First-principles data

## Hg3S2Te (C2), +3.6% biaxial strain in the (100) plane
PBE+D3 results
calculated band gap: 0.54 eV

## AuHgSn8 (#21), uniaxial [100] strain of +1.6%
DFT-PBE results
calculated band gap: 0.00 eV

## ordered GeS0.25Se0.25Te0.5, freestanding sheet, +1% in-plane biaxial strain
DFT (LDA) results
calculated band gap: 0.41 eV

## rhombohedral perovskite KNbO3
DFT-PBEsol results
calculated band gap: 2.43 eV

## K2NaCl3 (#164), under biaxial strain of +1.2% in the (0001) plane
GW (G0W0 from PBE) results
calculated band gap: 7.79 eV

## cubic CaZrO3, P = 4.5 GPa
HSE06@PBE results
calculated band gap: 5.32 eV

## Se (#148)
GW (G0W0 from PBE) results
calculated band gap: 1.99 eV
experimental value: band gap = 1.9 eV (rhombohedral (Se6 rings))

## CsAuF2 (R-3m)
mBJ results
calculated band gap: 1.75 eV

## ordered Sn0.4Ge0.6 (#8), under biaxial strain of +0.75% in the (001) plane
DFT-PBEsol results
calculated band gap: 0.00 eV

## NbW2ReS8 (Pmm2), +1.6% uniaxial strain along [001], other dimensions held
HSE06@PBE results
calculated band gap: 1.08 eV

## WZrS3Se (#156), under biaxial strain of +2.4% in the (0001) plane, other dimensions fixed
PBE+D3(BJ) results
calculated band gap: 0.00 eV

## Co3Ni5Si3Ge (#6)
DFT (LDA) results
calculated band gap: 0.00 eV

## ScTaO4 (#115), P = 9 GPa
DFT (LDA) results
calculated band gap: 2.41 eV

## Pb2SnS2Se (#44), under biaxial strain of +3% in the (001) plane, other dimensions fixed
DFT (LDA) results
calculated band gap: 0.00 eV

## K4PbI6 (#55), under uniaxial strain of +3% in the [001] direction, other dimensions fixed
DFT-PBEsol results
calculated band gap: 2.90 eV

## ordered Cd0.5Zn0.5Te (#156), under biaxial strain of -0.75% in the (0001) plane
HSE06@PBE results
calculated band gap: 1.36 eV